Calculated properties

[TASK] Mg2AuInS4 in I-42m, +1% biaxial strain in the (001) plane: calculated E_g^dir = 2.401 eV
[r2SCAN+D3(BJ)] PdV2Se6 in #12: D(E) averaged from about 0.2 eV below to about 0.2 eV above E_F = 0.652 states/eV per atom